crystal	symmetry	case	theory	result
rhombohedral cadmium titanate	-	p-type conduction	HSE06 + SOC	Seebeck coefficient at 300 K (doping 1e+18 per cm³) 773 μV/K; Seebeck coefficient at 300 K (doping 1e+19 per cm³) 575 μV/K; Seebeck coefficient at 300 K (doping 1e+20 per cm³) 378 μV/K; Seebeck coefficient at 300 K (doping 1e+21 per cm³) 187 μV/K
Bi2 Cl1 Lu1 O4	P4/mmm	n-type carriers	HSE06 + SOC	Seebeck coefficient at 300 K (doping 1e+18 per cm³) -344 μV/K; Seebeck coefficient at 300 K (doping 1e+19 per cm³) -161 μV/K; Seebeck coefficient at 300 K (doping 1e+20 per cm³) -46 μV/K